r2SCAN+rVV10 predicts that the band of the rock of CH2 bonded to C and N (mixed with the rock of CH3 bonded to C; rock of CH3 bonded to N; the higher in wavenumber of 2 such; 2 modes per cell) at the reacting site before the step O-H* + O-Hf(NEtMe)3* → (O)2Hf(NEtMe)2* + HNEtMe (earlier: Hf(NEtMe)4 binds at O-H and loses NEtMe as HNEtMe) on amorphous SiO2 with 4.1 OH/nm² (supercell cross-section 1.5 nm²) (remark: one small patch, and a learned potential made the glass) has a relative contribution of the named vibration to the band of 27 %.
r2SCAN+rVV10 gives the band of the symmetric stretch of H bonded to two Si (one mode per cell) at the reacting site after the step Si2H6(g) → Si2H5* + H* (at the two atoms of one dimer (bare Si and bare Ge)) on clean Si(001)-(2×1) surface (supercell cross-section 2.4 nm²) (remark: the product may have lower forms) a relative contribution of the named vibration to the band of 69 %.
r2SCAN+rVV10 gives the band of the antisymmetric deformation of CH3 bonded to C (mixed with the antisymmetric deformation of CH3 bonded to N; scissor of CH2 bonded to C and N; 10 modes per cell) at the reacting site after the step Hf(NEtMe)4 → Hf(NEtMe)3* + NEtMe* on bare beta-Si3N4 (0001) (supercell cross-section 1.5 nm²) (remark: the product may have lower forms) a relative contribution of the named vibration to the band of 57 %.
r2SCAN+rVV10 gives the band of the rock of CH3 bonded to N (mixed with the antisymmetric N-C stretch of CH3 bonded to N; skeletal bend at Hf bonded to N and six O; the 3rd highest in wavenumber of 3 such; one mode per cell) at the reacting site after the step SiMe3(NMe2) → SiMe3* + NMe2* on adsorbate-free (-111) face of monoclinic-phase HfO2 (supercell cross-section 1.3 nm²) (remark: the product may have lower forms) a relative contribution of the named vibration to the band of 53 %.